First-principles data

Calculations on LaY2ScS6 in R3 with r2SCAN+rVV10 yield an electrons per atom (filled shells, La 5d) of 1.7, an electrons per atom (filled shells, La 4f) of 0.2, a band centre from the valence band top (filled shells, La 4f) of -1.10 eV, an electrons per atom (filled shells, Y 4d) of 1.7, an electrons per atom (filled shells, Sc 3d) of 1.5 and an electrons per atom (filled shells, S 3p) of 4.8.
With r2SCAN, we obtain for Pd2Ag3 in P4/mmm, No. 123 an electrons per atom (filled shells, Pd 4d) of 9.5, a band centre from the Fermi level (filled shells, Pd 4d) of -1.83 eV, an electrons per atom (filled shells, Ag 4d) of 9.9 and a band centre from the Fermi level (filled shells, Ag 4d) of -4.26 eV.
Calculations on LaNiIn3 in I4mm, No. 107 with r2SCAN yield an electrons per atom (filled shells, In 5s) of 1.1, a band centre from the Fermi level (filled shells, In 5s) of -5.50 eV, an electrons per atom (filled shells, In 5p) of 2.1 and a band centre from the Fermi level (filled shells, In 5p) of -2.63 eV.
With r2SCAN, we obtain for Ti4CrBi2 in I4/mcm an electrons per atom (filled shells, Ti 3d) of 2.9, a band centre from the Fermi level (filled shells, Ti 3d) of -1.49 eV, an electrons per atom (filled shells, Cr 3d) of 5.2, a band centre from the Fermi level (filled shells, Cr 3d) of -1.85 eV, an electrons per atom (filled shells, Bi 6s) of 1.7 and a band centre from the Fermi level (filled shells, Bi 6s) of -11.15 eV.
Calculations on C10H14DyN3O10 in P-1, No. 2 with r2SCAN+rVV10 yield an electrons per atom (filled shells, C 2p) of 2.7, a band centre from the valence band top (filled shells, C 2p) of -5.54 eV, an electrons per atom (filled shells, O 2p) of 4.5 and a band centre from the valence band top (filled shells, O 2p) of -4.85 eV.
Calculations on Li3TlCl6 in R3, No. 146 with r2SCAN yield an electrons per atom (filled shells, Tl 6s) of 1.0, a band centre from the valence band top (filled shells, Tl 6s) of -5.42 eV, an electrons per atom (filled shells, Tl 6p) of 1.3, an electrons per atom (filled shells, Cl 3p) of 5.6 and a band centre from the valence band top (filled shells, Cl 3p) of -1.15 eV.
With r2SCAN, we obtain for CoMn2Te4 in C2/m, No. 12 an electrons per atom (filled shells, Te 5p) of 4.5 and a band centre from the Fermi level (filled shells, Te 5p) of -3.34 eV.
With r2SCAN, we obtain for Sc4TiSb5 in I4/mmm an electrons per atom (filled shells, Sc 3d) of 1.8, a band centre from the Fermi level (filled shells, Sc 3d) of -2.35 eV, an electrons per atom (filled shells, Ti 3d) of 2.8, a band centre from the Fermi level (filled shells, Ti 3d) of -1.96 eV, an electrons per atom (filled shells, Sb 5s) of 1.6 and a band centre from the Fermi level (filled shells, Sb 5s) of -9.57 eV.
Calculations on C12H14AgN7O3 in C2/c with r2SCAN+rVV10 yield an electrons per atom (filled shells, Ag 4d) of 9.8, a band centre from the valence band top (filled shells, Ag 4d) of -2.26 eV, an electrons per atom (filled shells, C 2p) of 2.6, a band centre from the valence band top (filled shells, C 2p) of -5.96 eV, an electrons per atom (filled shells, O 2p) of 4.5 and a band centre from the valence band top (filled shells, O 2p) of -3.64 eV.
Calculations on ZrPt in Pm-3m, No. 221 with r2SCAN yield an electrons per atom (filled shells, Zr 4d) of 2.9, a band centre from the Fermi level (filled shells, Zr 4d) of -3.06 eV, an electrons per atom (filled shells, Pt 5d) of 8.9 and a band centre from the Fermi level (filled shells, Pt 5d) of -4.01 eV.
With r2SCAN+U+rVV10, we obtain for ordered Cs1.5Li0.5CuBr4 in C2/m, No. 12 an electrons per atom (filled shells, Cs 5p) of 6.0, a band centre from the valence band top (filled shells, Cs 5p) of -6.85 eV, an electrons per atom (filled shells, Cu 3d) of 9.4, a band centre from the valence band top (filled shells, Cu 3d) of -3.41 eV, an electrons per atom (filled shells, Br 4p) of 5.6 and a band centre from the valence band top (filled shells, Br 4p) of -1.50 eV.
Calculations on Th3As2N2 in C2/m, No. 12 with r2SCAN yield an electrons per atom (filled shells, Th 6d) of 2.0, a band centre from the valence band top (filled shells, Th 6d) of -2.84 eV, an electrons per atom (filled shells, Th 5f) of 0.6, a band centre from the valence band top (filled shells, Th 5f) of -1.81 eV, an electrons per atom (filled shells, As 4s) of 1.5 and a band centre from the valence band top (filled shells, As 4s) of -9.63 eV.
With r2SCAN, we obtain for Li2SrNiH8 in P-3m1, No. 164 an electrons per atom (filled shells, Ni 3d) of 8.7, a band centre from the valence band top (filled shells, Ni 3d) of -3.68 eV, an electrons per atom (filled shells, H 1s) of 1.4 and a band centre from the valence band top (filled shells, H 1s) of -3.58 eV.
With r2SCAN, we obtain for CaSc2 in P4/nmm, No. 129 an electrons per atom (filled shells, Sc 3d) of 1.9 and a band centre from the Fermi level (filled shells, Sc 3d) of -0.79 eV.
With r2SCAN+U, we obtain for CsFeAsF6 in C2, No. 5 an electrons per atom (filled shells, Cs 5p) of 6.0, a band centre from the valence band top (filled shells, Cs 5p) of -7.26 eV, an electrons per atom (filled shells, Fe 3d) of 6.1, a band centre from the valence band top (filled shells, Fe 3d) of -3.08 eV, an electrons per atom (filled shells, As 4s) of 1.6 and a band centre from the valence band top (filled shells, As 4s) of -8.49 eV.
Calculations on fluorite-type plutonium(II) hydride with r2SCAN yield an electrons per atom (filled shells, Pu 6d) of 2.0, a band centre from the Fermi level (filled shells, Pu 6d) of -3.48 eV, an electrons per atom (filled shells, Pu 5f) of 5.4, a band centre from the Fermi level (filled shells, Pu 5f) of -1.21 eV, an electrons per atom (filled shells, H 1s) of 1.0 and a band centre from the Fermi level (filled shells, H 1s) of -4.69 eV.
With r2SCAN, we obtain for Sr3Al2Si4 in C2/m, No. 12 an electrons per atom (filled shells, Al 3p) of 2.6, a band centre from the Fermi level (filled shells, Al 3p) of -3.27 eV, an electrons per atom (filled shells, Si 3p) of 3.4 and a band centre from the Fermi level (filled shells, Si 3p) of -3.36 eV.
Calculations on C8H13ClN4O3 in C2, No. 5 with r2SCAN+rVV10 yield an electrons per atom (filled shells, C 2p) of 2.5, a band centre from the valence band top (filled shells, C 2p) of -5.22 eV, an electrons per atom (filled shells, H 1s) of 0.6, a band centre from the valence band top (filled shells, H 1s) of -6.29 eV, an electrons per atom (filled shells, O 2p) of 4.7 and a band centre from the valence band top (filled shells, O 2p) of -2.41 eV.
Calculations on Tl2BaTa2O7 in I4/mmm, No. 139 with r2SCAN yield an electrons per atom (filled shells, Tl 6s) of 1.8, a band centre from the valence band top (filled shells, Tl 6s) of -3.29 eV, an electrons per atom (filled shells, Tl 6p) of 0.6, a band centre from the valence band top (filled shells, Tl 6p) of -3.30 eV, an electrons per atom (filled shells, Ba 5p) of 5.9 and a band centre from the valence band top (filled shells, Ba 5p) of -10.40 eV.
With r2SCAN+rVV10, we obtain for Ta3S8Br6 in P-1, No. 2 an electrons per atom (filled shells, Ta 5d) of 3.7, an electrons per atom (filled shells, S 3p) of 4.2, an electrons per atom (filled shells, Br 4p) of 5.3 and a band centre from the valence band top (filled shells, Br 4p) of -2.36 eV.
With r2SCAN+rVV10, we obtain for C10H8N2Se in P-1, No. 2 an electrons per atom (filled shells, C 2p) of 2.8, a band centre from the valence band top (filled shells, C 2p) of -5.10 eV, an electrons per atom (filled shells, H 1s) of 0.7, a band centre from the valence band top (filled shells, H 1s) of -6.12 eV, an electrons per atom (filled shells, N 2p) of 3.6 and a band centre from the valence band top (filled shells, N 2p) of -3.58 eV.
With r2SCAN, we obtain for Nb2PtSi2 in C2/m, No. 12 an electrons per atom (filled shells, Nb 4d) of 4.4, a band centre from the Fermi level (filled shells, Nb 4d) of -2.76 eV, an electrons per atom (filled shells, Pt 5d) of 8.9, a band centre from the Fermi level (filled shells, Pt 5d) of -4.95 eV, an electrons per atom (filled shells, Si 3p) of 2.9 and a band centre from the Fermi level (filled shells, Si 3p) of -4.61 eV.
Calculations on K2LiPaTe4 in P2/m, No. 10 with r2SCAN+rVV10 yield an electrons per atom (filled shells, K 3p) of 6.0, a band centre from the valence band top (filled shells, K 3p) of -13.68 eV, an electrons per atom (filled shells, Pa 6d) of 2.8, an electrons per atom (filled shells, Pa 5f) of 1.7, a band centre from the valence band top (filled shells, Pa 5f) of -0.85 eV and an electrons per atom (filled shells, Te 5s) of 1.7.
With r2SCAN, we obtain for LaYIn in P63/mmc, No. 194 an electrons per atom (filled shells, In 5s) of 1.2, a band centre from the Fermi level (filled shells, In 5s) of -5.33 eV, an electrons per atom (filled shells, In 5p) of 2.4 and a band centre from the Fermi level (filled shells, In 5p) of -1.27 eV.
Calculations on LaMg2Rh2 in P4/mbm with r2SCAN yield an electrons per atom (filled shells, La 5d) of 2.6, a band centre from the Fermi level (filled shells, La 5d) of -2.50 eV, an electrons per atom (filled shells, La 4f) of 0.3, a band centre from the Fermi level (filled shells, La 4f) of -1.76 eV, an electrons per atom (filled shells, Rh 4d) of 8.7 and a band centre from the Fermi level (filled shells, Rh 4d) of -2.15 eV.
With r2SCAN, we obtain for Ca2SeF2 in I4/mmm, No. 139 an electrons per atom (filled shells, Se 4p) of 5.4, a band centre from the valence band top (filled shells, Se 4p) of -1.56 eV, an electrons per atom (filled shells, F 2p) of 5.8 and a band centre from the valence band top (filled shells, F 2p) of -5.82 eV.
Calculations on Mn2NiPd5 in I4/mmm with r2SCAN yield an electrons per atom (filled shells, Mn 3d) of 5.5, a band centre from the Fermi level (filled shells, Mn 3d) of -2.83 eV, an electrons per atom (filled shells, Ni 3d) of 8.8, a band centre from the Fermi level (filled shells, Ni 3d) of -1.70 eV, an electrons per atom (filled shells, Pd 4d) of 9.4 and a band centre from the Fermi level (filled shells, Pd 4d) of -2.93 eV.
With r2SCAN, we obtain for Cs2RbHg2F7 in I4/mmm, No. 139 an electrons per atom (filled shells, F 2p) of 5.8 and a band centre from the valence band top (filled shells, F 2p) of -2.57 eV.
With r2SCAN+rVV10, we obtain for K3LaU2Se6 in C2/m, No. 12 an electrons per atom (filled shells, U 5f) of 3.2, a band centre from the valence band top (filled shells, U 5f) of -0.29 eV, an electrons per atom (filled shells, Se 4p) of 4.8 and a band centre from the valence band top (filled shells, Se 4p) of -3.25 eV.
With r2SCAN, we obtain for La8In2Bi in C2/m an electrons per atom (filled shells, La 5d) of 2.3, a band centre from the Fermi level (filled shells, La 5d) of -1.18 eV, an electrons per atom (filled shells, La 4f) of 0.1, a band centre from the Fermi level (filled shells, La 4f) of -0.79 eV, an electrons per atom (filled shells, In 5s) of 1.2 and a band centre from the Fermi level (filled shells, In 5s) of -5.35 eV.
Calculations on Sc4MgPt5 in P4/mmm with r2SCAN yield an electrons per atom (filled shells, Sc 3d) of 1.8, a band centre from the Fermi level (filled shells, Sc 3d) of -3.11 eV, an electrons per atom (filled shells, Pt 5d) of 9.1 and a band centre from the Fermi level (filled shells, Pt 5d) of -3.73 eV.
With r2SCAN, we obtain for ThCr2Si2-type SmCo2Si2 an electrons per atom (filled shells, Sm 5d) of 2.4, a band centre from the Fermi level (filled shells, Sm 5d) of -3.01 eV, an electrons per atom (filled shells, Co 3d) of 8.0, a band centre from the Fermi level (filled shells, Co 3d) of -2.15 eV, an electrons per atom (filled shells, Si 3p) of 2.9 and a band centre from the Fermi level (filled shells, Si 3p) of -3.62 eV.